Computed values

1. amorphous HfO2 with 6.7 OH per nm², reaction C2H5* + H2O → C2H6O + H* at a full inhibitor layer of iodoethane (bound by EtI → C2H5* + I*; 1.7 per nm²), 1.19 nm² cell, gas at 10 Pa: transition-state theory on optB88-vdW//r²SCAN+rVV10 (remark: r2SCAN+rVV10 missed its lab check on layers' densities and losses; one patch of a glass that a learned potential made; other bonds change too) Arrhenius activation energy of desorption of the gaseous product (250 °C) 0.90 eV, log10 of the rate constant of desorption of the gaseous product in s⁻¹ (250 °C) 8.7
2. amorphous SiO2 with 4.1 OH per 100 Å² of surface, reaction C10H23OSi* + H* → C10H24OSi at a full inhibitor layer of (dimethylamino)dimethyl(octyl)silane (bound by SiMe2(nOct)(NMe2) + H* → SiC10H23* + C2H7N; 2.8 per nm²), lateral cell area: 1.45 nm²: transition-state theory on optB88-vdW//r²SCAN+rVV10 (remark: r2SCAN+rVV10 missed its lab check on layers' densities and losses; one patch of a glass that a learned potential made; the slab has a lower form; with estimated vibrations) Arrhenius activation energy of desorption of the gaseous product (250 °C) 1.52 eV, log10 of the rate constant of desorption of the gaseous product in s⁻¹ (250 °C) 4.8
3. amorphous Si3N4 with 4.3 NH2 and 4.3 NH per 100 Å² of surface, reaction [C2H4S2]H* + Ru(EtCp)2 → [C2H4S2]Ru(EtCp)* + EtCpH (Ru(EtCp)2 = bis(ethylcyclopentadienyl)ruthenium) at a full inhibitor layer of 1,2-ethanedithiol (bound by ethanedithiol + NH2* → C2H5S2* + NH3; 3.4 per nm²), less one molecule per cell,, 10 Pa gas pressure, 1.16 nm² cell: transition-state theory on ωB97M-V//r²SCAN+rVV10 (remark: not checked against measurements; its edge-sharing tetrahedra may be unusually reactive; one patch of a glass that a learned potential made; the reference layer relaxed to a lower form; the slab has a lower form; with estimated vibrations) Arrhenius activation energy of desorption of the gaseous product (250 °C) 1.95 eV, log10 of the rate constant of desorption of the gaseous product in s⁻¹ (250 °C) -0.4